[DD-RSH-CAM with spin-orbit coupling] GaAl3P4 (P-43m): computed bandgap difference (lowest direct − fundamental, DD-RSH-CAM) = 0.00 eV